Computed values

At the r²SCAN level, the (001) face of iron cobalt germanide (FeCo3Ge) in Cmcm (4.0 Å film) shows an electron work function of 4.55 eV.